Computed values

G0W0 from r2SCAN predicts that Tl$_{2}$Ge$_{2}$O$_{5}$ in Pbcn, orthorhombic (start: r²SCAN, carriers: holes) has a G₀W₀ quasiparticle hole mass in the direction of smallest mass of 1.40 mₑ, a m$_{h}$* (G0W0, heaviest direction) of 2.54 mₑ, an assured hole density-of-states effective mass (G0W0) of 1.50 mₑ, a G₀W₀ valence-band complexity factor of 0.8 and an assured Fermi surface complexity factor for holes from G0W0 of 0.8.